Compound & System & Functional & Remark & Frozen-atom removal energy (to take neutral HfCl far away with every atom frozen) [eV] \\
\hline
hydroxylated monoclinic HfO2(001), with 7.6 bridging OH per nm², then modified (OH replaced by Cl: 0.9 per nm²) & recoil ejection of HfCl from the surface, kick along the outward normal to the group HfCl as a whole with ligands that it shared with its neighbours, which has 5 Hf-O and 1 Cl-Hf bonds to the surface and whose Hf lies 1.80 Å below the highest atom, 1.06 nm² cell at 0 K & r²SCAN & not checked against measurements & 20.12 \\